{"formula": "InGaZnO4 (IGZO)", "sg": "P2/m, No. 10", "case": "interstitial O, Ga and Zn ordered in rows, charge 0, on the O site with 1 Ga at 1.94 Å and 3 In at 2.21 to 2.23 Å, atom: O with 2 Ga at 1.87 to 1.90 Å and 1 Zn at 1.97 Å, 4.7 Å from the defect", "xc": "r2SCAN ΔSCF", "remark": "such values missed their lab check", "core-level O 1s binding-energy shift (relative to the same site in the perfect crystal) [eV]": -0.21, "core-level O 1s binding-energy shift (relative to the mean over O's sites in the perfect crystal) [eV]": 0.06, "initial-state part of the O 1s shift (relative to the same site in the perfect crystal) [eV]": -0.25, "final-state (screening) part of the O 1s shift (relative to the same site in the perfect crystal) [eV]": 0.04}
{"formula": "(2,4-dimethylpentadienyl)(ethylcyclopentadienyl)ruthenium adsorbed on amorphous Al2O3 with 7.2 OH per nm²", "case": "coverage 0.90 × 10¹⁴ cm⁻², molecular state", "xc": "ωB97M-V//r2SCAN+rVV10", "remark": "not checked against measurements; one small patch, and a learned potential made the glass; the surface is metastable, as it has a lower form", "adsorption energy (negative if bound) [eV]": -1.37}
{"formula": "monoclinic HfO2(-111) ALD starting surface with 2.3 terminal hydroxyls and 2.3 bridging hydroxyls (OH) per nm²", "case": "reaction O-H* + HfCp(NMe2)3 → O-Hf(C5H5)(NMe2)2* + HNMe2 (first ligand exchange), periodic surface cell, 1.31 nm²", "xc": "HSE06-D3(BJ)//r2SCAN+rVV10", "remark": "r2SCAN+rVV10 missed its lab check on barriers; a barrierless path may exist; a higher saddle may lie on the way; a lower path may exist; includes a rearrangement after desorption", "overall barrier (largest rise from any state to a later one, desorption included) [eV]": 0.04}
{"formula": "OH-terminated α-cristobalite SiO2(101) bearing 4.9 single Si–OH groups per square nanometer", "case": "In atom (in Cl3HHfInO2; bonded to 2 O, and to 2 O of the surface) of the adsorbed product of the step In-O-H* + HfCl4 → In-O-HfCl3* + HCl (earlier: InMe3 binds at O-H and loses Me as CH4, then H2O replaces the grafted group's Me with OH, releasing CH4 (twice)), adsorbed at an areal density of 0.61/nm²", "xc": "r2SCAN+rVV10", "remark": "the product may have lower forms", "shortest bond length In-O [Å]": 1.99, "longest bond length In-O [Å]": 2.00, "shortest bond length In-O (to the surface) [Å]": 1.99, "longest bond length In-O (to the surface) [Å]": 2.24, "height above the adsorbate-free surface's top heavy atom [Å]": 1.0}
{"formula": "Sn(NMe2)4 adsorbed on Si(111), with one H on each top Si atom", "case": "coverage 0.87 × 10¹⁴ cm⁻², molecular state", "xc": "RPBE-D3//r2SCAN+rVV10", "remark": "not checked against measurements", "adsorption energy (negative if bound) [eV]": -0.48}
{"formula": "bare Ru(0001)", "case": "reaction Hf(MeCp)2Me(OMe) → C14H19HfO* + H* (by C-H scission; Hf(MeCp)2Me(OMe) = methoxo(methyl)bis(methylcyclopentadienyl)hafnium) at a full inhibitor layer of bis(dimethylamino)dimethylsilane (bound by SiMe2(NMe2)2 → SiC6H17N2* + ½ H2; 1.9 per nm²), less one molecule per cell,, 1.57 nm² cell, gas at 10 Pa", "xc": "transition-state theory on optB88-vdW//r2SCAN+rVV10", "remark": "not checked against measurements; assumes that the H is carried off; with estimated vibrations", "log10 of the net rate per site in s⁻¹, ignoring competing reactions (150 °C)": 4.1, "log10 of the net rate per site in s⁻¹, ignoring competing reactions (250 °C)": 3.9, "log10 of the net rate per site in s⁻¹, ignoring competing reactions (350 °C)": 3.0}